Calculated properties

With DFT (r2SCAN), we obtain for monoclinic Nb3C in C2/m (spin-unpolarized) an enthalpy of formation of -0.41 eV per atom. With r2SCAN+rVV10, we obtain for orthorhombic CuSnP in Pnma an enthalpy of formation of -0.02 eV per atom. Calculations on monoclinic YGaMoO6 in P21/c with DFT (r2SCAN) yield an enthalpy of formation of -2.61 eV per atom. With r2SCAN with spin-orbit coupling in second variation, we obtain for trigonal Bi2Cr4V3Te6 in P-3m1 an orbital magnetic moment of the most magnetic atom (r2SCAN) of 0.014 Bohr magnetons. With r2SCAN+rVV10, we obtain for tetragonal BeTiN2 in I-42d a cell volume per atom of 9.8 Å³/atom. Calculations on orthorhombic Ni2MnO4 in Imma with r2SCAN+U yield a shear modulus G of 80 GPa and a Young's modulus of 202 GPa. With DFT (r2SCAN), we obtain for tetragonal Li3Co5Pt8 in P4/mmm a cell volume per atom of 13.4 Å³/atom. With r2SCAN+rVV10, we obtain for tetragonal Au2MoO4(CO2) in I-4c2 a net spin moment of 0.00 μ_B/atom. Calculations on rhombohedral Fe3C in R-3c with r2SCAN with spin-orbit coupling, self-consistent yield a MAE per unit volume K in r2SCAN with self-consistent spin-orbit coupling of 1.02 MJ/m³ and a magnetocrystalline anisotropy energy (MAE) per magnetic atom from self-consistent r²SCAN calculations of 0.086 meV. Calculations on the (10-11) surface of MoRe4C3 in P-6m2 with DFT (r2SCAN) yield a specific surface energy of 3.71 J/m2. Calculations on trigonal Ge2BN3Cl2 in P321 (spin-unpolarized) with r2SCAN+rVV10 yield a ρ_calc of 2.75 g/cm³ and an atomization energy per atom of 4.71 eV per atom. Calculations on the (112) orthorhombic CoPd2CuGe2 surface in Pmn21 (spin-unpolarized) with DFT (r2SCAN) yield a specific surface energy of 1.30 J/m2. Calculations on the (1-10) triclinic CuIn4O3(OH)9 surface in P1 with r2SCAN+rVV10 yield a specific surface energy of 0.92 J/m2. Calculations on tetragonal Ti5N4 in I4/m with DFT (r2SCAN) yield an enthalpy of formation of -1.81 eV per atom. With r2SCAN+DMFT at 600 K with a fixed double counting, paramagnetic, we obtain for NbV2In in Fm-3m (double counting: fixed, bands: r2scan, kelvin: 600) a gap in the paramagnetic DMFT spectral function of 0.0 eV, a DMFT mass renormalization of 1.39, a DMFT Sommerfeld coefficient per mole of formula units of 7.7 mJ/(mol K²), a maximum persistent local magnetic moment along one axis in the paramagnetic state (DMFT) of 0.39 Bohr magnetons and a maximum DMFT instantaneous local moment √⟨m_z²⟩ of 1.96 Bohr magnetons. With r2SCAN+rVV10, we obtain for tetragonal TiWO5 in P4/nmm a net spin moment of 0.00 μ_B/atom. With r2SCAN+DMFT at 300 K with a fixed double counting, paramagnetic, we obtain for CoZn in P4/mmm (double counting: fixed, bands: r2scan, kelvin: 300) a gap in the paramagnetic DMFT spectral function of 0.0 eV, a maximum persistent local magnetic moment along one axis in the paramagnetic state (DMFT) of 0.50 Bohr magnetons and a maximum DMFT instantaneous local moment √⟨m_z²⟩ of 1.42 Bohr magnetons. Calculations on tetragonal Fe4CoB2P in I4/mcm with DFT (r2SCAN) yield a cell volume per atom of 9.5 Å³/atom. Calculations on monoclinic CrO(SO4) in C2/c with r2SCAN+U yield a theoretical band-gap energy of 0.05 eV. Calculations on NaTlBr4 in P21/c with DD-r2SCANH with spin-orbit coupling yield an offset of the lowest direct gap above the band gap computed with DD-r²SCANH of 0.00 eV. With DFT (r2SCAN), we obtain for orthorhombic ZrTa2Ge3 in Pbcm a net spin moment of 0.00 μ_B/atom. With HSEsol, we obtain for CsPaSe3 in Pnma a theoretical band-gap energy of 2.37 eV. With DFT (r2SCAN), we obtain for Cu2PdGeO5 in Cmc21 a ρ_calc of 6.75 g/cm³, a decomposition energy (negative if stable) of 51 meV atom⁻¹, an atomization energy per atom of 4.37 eV per atom and a N(EF) of 0.06 per eV per atom. Calculations on monoclinic Cu3Si2Bi3 in P21/c with r2SCAN+rVV10 yield a ρ_calc of 8.59 g/cm³, a decomposition energy (negative if stable) of 95 meV atom⁻¹, an atomization energy per atom of 3.66 eV per atom and a N(EF) of 0.23 per eV per atom.